clean (0001) surface of ruthenium in comparison with amorphous SiO2 bearing 4.1 OH per square nanometer, initial uptake of tricarbonyl(trimethylenemethane)ruthenium after the inhibitor 1,2,4-triazole (100 Pa; a full layer wherever it stays), precursor pressure at the surface 10 Pa / transition-state theory on optB88-vdW//r²SCAN+rVV10 (no better than guessing on published processes) (remark: r2SCAN+rVV10 missed its lab check on sticking probabilities; first steps on ideal surfaces, not a film's selectivity; one patch of a glass that a learned potential made; the limits are for a further step that takes 1 s or no time; the reference surface relaxed to a lower form; the slab has a lower form; this approach missed its lab check on selectivity; uptake on Ru(0001) may be too high) / lower limit of log10 of the uptake-rate ratio Ru(0001)/SiO2 at 250 °C -3.4 / upper limit of the log10 uptake-rate ratio Ru(0001)/SiO2 at 250 °C -1.1